Computed values

crystal & symmetry & system & functional & remark & result & experiment \\
\hline
bismuth oxysulfide & Pnnm & - & HSE06 & - & volume 17.9 Å³/atom & - \\
β-boron oxide & - & - & HSE06 & - & calculated E$_{gap}$ 10.65 eV & B2O3 (amorphous): optical gap = 7.2 eV \\
AlGa$_5$P$_6$ & P31m & - & HSE06 & doubtful: it includes the strain energy of another functional's geometry & ΔH$_f$ -0.55 eV atom⁻¹ & - \\
Ca$_2$LiAsO & P4/mmm & - & r2SCAN50 & - & calculated smallest direct gap 3.391 eV & - \\
Zn$_3$Cd$_2$S$_2$Te$_3$ & R3m & at a pressure of 1.5 GPa & HSE06 & - & calculated E$_{gap}$ 0.96 eV & - \\
Ga4SiO8 & C2/m & +4.5% biaxial strain in the (001) plane & r2SCAN & - & lowest Γ-point phonon frequency excluding acoustic modes (imaginary reported as negative) -77.28 cm^-1; ⟨ε$_∞$⟩ 3.600; static refractive index n(0) averaged over directions 1.897 & - \\
CdPb$_4$STe$_4$ & R3m & - & LDA & doubtful & effective mass of electrons 0.12 m₀ & - \\
Y$_3$LaO$_4$F$_4$ & I4mm & - & SevenNet-l3i5+D3(BJ) (machine-learned potential) & - & ΔH$_f$ -3.93 eV atom⁻¹ & - \\